Crystal  Space group  Case  Functional  Electron affinity χ [eV]
orthorhombic PdS2  Pbca, No. 61  isolated sheet, 1-layer-thick film  rev-vdW-DF2  4.60
MgZn3O4 (11-20)  P3m1, No. 156  8.1 Å thick layer  DFT (PBEsol)  4.22
SnGeO4 (100)  Cmmm, No. 65  6.5 Å thick layer  HSE06@PBE  6.84
SrCdF4 (11-20)  R-3m, No. 166  7.9 Å thick layer  DFT-LDA  2.69